DFT results

Task: estimate the PET-MAD-S 1.6 (machine-learned potential) result for Zn3As2S2Cl8 (C2/m, #12).
Answer: enthalpy of formation -0.84 eV/atom

Task: estimate the PBE+D4 result for GaInN2 (Cm, #8) (remark: doubtful: it includes the strain energy of another functional's geometry).
Answer: enthalpy of formation -0.23 eV/atom

Q: What does LDA give for SnSiO4 (P-3m1, #164)?
A: The enthalpy of formation is -2.13 eV/atom.

Q: What does LDA give for SrW6O18 (P6/mmm, #191) (remark: doubtful: it includes the strain energy of another functional's geometry)?
A: The enthalpy of formation is -2.61 eV/atom.